{"compound": "triclinic B4 Ni3 O10 Zn1", "space_group": "P1", "method": "r²SCAN+U", "bulk over shear modulus": 2.56, "longitudinal sound speed [km/s]": 7.18, "transverse sound speed [km/s]": 3.64, "mean sound speed [km/s]": 4.08, "Debye temperature [K]": 575, "minimum lattice thermal conductivity [W/(m K)]": 1.8}